{"compound": "ordered MnPd2Si0.5Ge0.5", "space_group": "#38", "system": "spins ferromagnetic", "method": "DFT (r2SCAN)", "density of states within about 0.4 eV of the Fermi level [states/eV per atom]": 0.323, "spin polarisation near the Fermi level [%]": -8.54, "largest spin moment on one atom [μB]": 4.091}